Simulation summary

AgZnSeH (R-3m) by DFT-LDA => hole effective mass m_h* harmonically averaged over directions 0.384 m0
ScGe3O6H3 (R3m) by r²SCAN (remark: doubtful) => hole effective mass m_h* harmonically averaged over directions 4.137 m0
Cd3Hg2S4Se (I-4m2) by revTPSS (remark: doubtful: the gap is so narrow that the bands may be inverted) => hole effective mass m_h* harmonically averaged over directions 0.133 m0
rubidium sodium phosphide (Rb2NaP) (P63/mmc) by GGA-PBEsol (remark: doubtful) => hole effective mass m_h* harmonically averaged over directions 1.050 m0
ordered InTa0.5Nb0.5O4 (P2) by DFT-LDA => hole effective mass m_h* harmonically averaged over directions 1.908 m0
C7H6N2 (P21), at 0.5 GPa by r²SCAN (remark: doubtful) => hole effective mass m_h* harmonically averaged over directions 5.928 m0
C6H4N2O (P21/c) by rVV10 (remark: doubtful) => hole effective mass m_h* harmonically averaged over directions 4.830 m0
Ge2ZnO3 (P21/m), on the lattice of Sn2ZnO3 by DFT-LDA => hole effective mass m_h* harmonically averaged over directions 2.198 m0